According to HSE06 ΔSCF on r²SCAN+rVV10 geometries, a Hf atom (in C6H16HfN2; bonded to 2 N, and to 3 O of the surface) of the adsorbed product of the step O-H* + O-Hf(NEtMe)3* → (O)2Hf(NEtMe)2* + HNEtMe (earlier: Hf(NEtMe)4 binds at O-H and loses NEtMe as HNEtMe) on OH-terminated amorphous HfO2 (6.7 OH nm⁻²) (surface coverage 0.84 nm⁻²) (remark: its lab check passed, but had no case like this; one small patch, and a learned potential made the glass; its calibration, in a metal, may not carry over; the product may have lower forms; less sure for a transition metal in a compound) has a Hf 4f7/2 binding energy (referenced to the vacuum level of the adsorbate-free surface, calibrated to one measured line) of 20.18 eV. According to r²SCAN ΔSCF on r²SCAN+rVV10 geometries, a Hf atom (bonded to 4 O, and to Ru of the surface) of intact adsorbed Hf(OEt)4 on adsorbate-free Ru(0001) (surface coverage 0.63 nm⁻²) (remark: its lab check passed, but had no case like this; its calibration, in a metal, may not carry over; less sure for a transition metal in a compound) has an E_B(Hf 4f7/2) (E_F = 0, calibrated to one experimental line) of 15.23 eV.